First-principles data

In experiments on CaCl2 (Pnnm), the density is 2.15 g/cm³ (given as specific gravity) and the cohesive energy is 4.23 eV per atom. At the r2SCAN level, orthorhombic CaCl₂ (space group Pnnm, no. 58) shows a calculated density of 2.19 g cm⁻³, an energy above the convex hull of competing phases of -252 meV/atom and a cohesive energy of 4.30 eV per atom. At the r2SCAN+rVV10 level, ordered Mg₀.₄Cd₀.₂Zn₀.₄Se (space group Imm2, no. 44) shows a formation enthalpy of -1.04 eV per atom. In the lab, TlVO3 (Pbcm) shows a density of 6.09 g/cm³ (290 K). At the HSE06 level, TlVO₃ (space group Pbcm, no. 57) shows a calculated E_g (direct) of 4.44 eV, a calculated density of 5.73 g cm⁻³ and an energy above the convex hull of competing phases of -6 meV/atom. At the vdW-DF-cx level, PrBi₂O₄Cl (space group P4/mmm, no. 123) shows a formation enthalpy of -2.08 eV per atom.